DFT results

According to DFT-PBEsol, a rutile TiO2/SiO2 (101) superlattice (alternating 1 and 1 cation layers, zero stress, space group P21, axes of the ideal rutile cell) (remark: not checked against measurements) has a lattice constant a of 4.330 Å, a lattice constant b of 4.386 Å, a lattice constant c of 2.861 Å, a volume per formula unit of 27.17 Å³ and a largest deviation of a cell angle from 90° of 0.8 degrees. According to TASK on r2SCAN geometries, As-site-doped InAs (F-43m) with 6.6×10²⁰ Te atoms per cm³ (3.7% of that sublattice) (periodic impurity array (q = 0), undoped r2SCAN+rVV10 latt. params., w/o SOC) (remark: not checked against measurements) has a band velocity relative to the undoped band's (corrected for the array's band folding, at the Fermi surface) of 1, a spectral weight kept by the unfolded band (at the Fermi surface) of 99 %, a share of the band on Te (at the Fermi surface) of 1.8 % and a share of the band on the replaced atom before doping (at the Fermi surface) of 1.6 %.